Computed values

the reaction Ru(CO)4* → Ru(CO)3* + CO* on Al-terminated RuAl(100) precovered with 13.0 H per nm², 1.07 nm² cell; harmonic transition-state theory on RPBE//rev-vdW-DF2 (remark: the layer rearranges into a higher form than its reference, and a lower one may exist; it may split as it lands; the saddle has no imaginary mode on a rigid slab; may be too fast, as any rise to the separated fragments isn't counted); decadic logarithm of the forward rate coefficient in s⁻¹ at 200 °C: 12.0; decadic logarithm of the forward rate coefficient in s⁻¹ at 300 °C: 12.1; decadic logarithm of the forward rate coefficient in s⁻¹ at 400 °C: 12.2
dissociation of adsorbed MoO$_{2}$F$_{2}$ into adsorbed MoO$_{2}$F and F on CO-precovered Mo(110) (10.7 CO per nm²), 1.12 nm² cell; harmonic transition-state theory on rev-vdW-DF2 (remark: this method missed its lab check on clean surfaces' barriers; the barrier may be too high, as the path starts above the reactants' lowest state; the layer rearranges into a higher form than its reference, and a lower one may exist; may be too fast, as any rise to the separated fragments isn't counted); decadic logarithm of the forward rate coefficient in s⁻¹ at 200 °C: -2.7; decadic logarithm of the forward rate coefficient in s⁻¹ at 300 °C: -0.1; decadic logarithm of the forward rate coefficient in s⁻¹ at 400 °C: 1.8
reaction cyclo[CH2CH2CH2CHCHCH]* → chd* + H* on Si/Ti-terminated C54-TiSi2(131) (axes a < b < c), chd: 1,3-cyclohexadiene; harmonic transition-state theory on optB88-vdW//rev-vdW-DF2 (remark: the same calculation in rev-vdW-DF2 missed its lab check on barriers); decadic logarithm of the forward rate coefficient in s⁻¹ at 200 °C: 8.8; decadic logarithm of the forward rate coefficient in s⁻¹ at 300 °C: 9.4; decadic logarithm of the forward rate coefficient in s⁻¹ at 400 °C: 9.9; lg(k$_{rev}$/s⁻¹) at 300 °C, site-normalised, unit coverages: 9.7
reaction Rh(hfac)(CO)2* → Rh(hfac)(CO)* + CO* on Rh(111) precovered with 2.5 CH3 per nm², 1.57 nm² cell, hfac: hexafluoroacetylacetonate; harmonic transition-state theory on rev-vdW-DF2 (remark: this method missed its lab check on clean surfaces' barriers; the search may have missed a lower arrangement of the layer; may be too fast, as any rise to the separated fragments isn't counted); decadic logarithm of the forward rate coefficient in s⁻¹ at 200 °C: 8.3; decadic logarithm of the forward rate coefficient in s⁻¹ at 300 °C: 9.3; decadic logarithm of the forward rate coefficient in s⁻¹ at 400 °C: 9.9; log10 of the unblocked reaction probability per gas-surface encounter at 300 °C (no blocking by the layer): 0.0
the reaction CH3CH* → CH3* + CH* on Si/Ti-terminated Ti5Si3(0001); harmonic transition-state theory on optB88-vdW//rev-vdW-DF2 (remark: the same calculation in rev-vdW-DF2 missed its lab check on barriers; the program warned about an electronic state); decadic logarithm of the forward rate coefficient in s⁻¹ at 200 °C: 2.6; decadic logarithm of the forward rate coefficient in s⁻¹ at 300 °C: 4.6; decadic logarithm of the forward rate coefficient in s⁻¹ at 400 °C: 6.1; lg(k$_{rev}$/s⁻¹) at 300 °C, site-normalised, unit coverages: -3.6
CH$_{3}$C(CH$_{2}$)CH$_{2}$(ads) → CH$_{3}$C(CH)CH$_{2}$(ads) + H(ads) on Al/Cu-terminated η2-CuAl(001) in the b < c < a axis setting; harmonic transition-state theory on rev-vdW-DF2 (remark: this method missed its lab check on barriers); decadic logarithm of the forward rate coefficient in s⁻¹ at 200 °C: 0.9; decadic logarithm of the forward rate coefficient in s⁻¹ at 300 °C: 3.0; decadic logarithm of the forward rate coefficient in s⁻¹ at 400 °C: 4.6; lg(k$_{rev}$/s⁻¹) at 300 °C, site-normalised, unit coverages: 5.5
SiN(CH$_{3}$)$_{2}$_ads + H_ads -> HN(CH$_{3}$)$_{2}$_ads + Si_ads on CoSi$_{2}$(110) (mixed Co/Si-terminated); harmonic transition-state theory on optB88-vdW//rev-vdW-DF2 (remark: the same calculation in rev-vdW-DF2 missed its lab check on barriers; the saddle is only one stage's, and another may be higher; DFT didn't follow the whole path); base-10 logarithm of the per-site forward rate constant in s⁻¹ at 200 °C and unit coverages: -0.3; base-10 logarithm of the per-site forward rate constant in s⁻¹ at 300 °C and unit coverages: 2.1; base-10 logarithm of the per-site forward rate constant in s⁻¹ at 400 °C and unit coverages: 3.7; lg(k$_{rev}$/s⁻¹) at 300 °C, site-normalised, unit coverages: 6.1
the reaction SiH3SiH2SiH2* → SiH2SiH2* + SiH3* on Mo/Si-terminated tetragonal MoSi2(110); harmonic transition-state theory on RPBE//rev-vdW-DF2 (remark: a bond is so stretched that an adsorbate may be little more than its pieces); decadic logarithm of the forward rate coefficient in s⁻¹ at 200 °C: 8.4; decadic logarithm of the forward rate coefficient in s⁻¹ at 300 °C: 9.2; decadic logarithm of the forward rate coefficient in s⁻¹ at 400 °C: 9.7
reaction Ru(CH2CHCHCH2)(PhEt)* → Ru(CH2CHCHCH)(PhEt)* + H* on Ru(10-15) precovered with 1.2 PhEt per nm², 1.69 nm² cell, PhEt: ethylbenzene; harmonic transition-state theory on optB88-vdW//rev-vdW-DF2 (remark: the same calculation in rev-vdW-DF2 missed its lab check on clean surfaces' barriers; an adsorbate's ring lies on the surface, and has nearly left its metal; may be too fast, as any rise to the separated fragments isn't counted); decadic logarithm of the forward rate coefficient in s⁻¹ at 200 °C: 8.2; decadic logarithm of the forward rate coefficient in s⁻¹ at 300 °C: 9.0; decadic logarithm of the forward rate coefficient in s⁻¹ at 400 °C: 9.6
Si$_{2}$H$_{6}$* → SiH$_{3}$SiH$_{2}$* + H* step on the (211) facet of Ir precovered with 1.6 hfac per nm², 1.82 nm² cell, hfac: hexafluoroacetylacetonate; harmonic transition-state theory on optB88-vdW//rev-vdW-DF2 (remark: the same calculation in rev-vdW-DF2 missed its lab check on clean surfaces' barriers; it may split as it lands); decadic logarithm of the forward rate coefficient in s⁻¹ at 200 °C: 8.4; decadic logarithm of the forward rate coefficient in s⁻¹ at 300 °C: 8.9; decadic logarithm of the forward rate coefficient in s⁻¹ at 400 °C: 9.2
adsorbed Ta(N(CH$_{3}$)$_{2}$)5(NH$_{3}$) → adsorbed Ta(N(CH$_{3}$)$_{2}$)5(NH$_{2}$) + adsorbed H on an N-terminated ε-TaN(10$\bar{1}$1) slab; harmonic transition-state theory on RPBE//rev-vdW-DF2 (remark: further bonds break past the saddle); decadic logarithm of the forward rate coefficient in s⁻¹ at 200 °C: 2.5; decadic logarithm of the forward rate coefficient in s⁻¹ at 300 °C: 4.3; decadic logarithm of the forward rate coefficient in s⁻¹ at 400 °C: 5.6; lg(k$_{rev}$/s⁻¹) at 300 °C, site-normalised, unit coverages: 1.4
reaction Al(dmap)(CH3)* → Al(dmap)* + CH3* on Al-terminated NiAl(100), dmap: 1-dimethylamino-2-propoxide; harmonic transition-state theory on RPBE//rev-vdW-DF2 (remark: no saddle was found on the path); decadic logarithm of the forward rate coefficient in s⁻¹ at 200 °C: 9.0; decadic logarithm of the forward rate coefficient in s⁻¹ at 300 °C: 9.7; decadic logarithm of the forward rate coefficient in s⁻¹ at 400 °C: 10.2; lg(k$_{rev}$/s⁻¹) at 300 °C, site-normalised, unit coverages: 5.0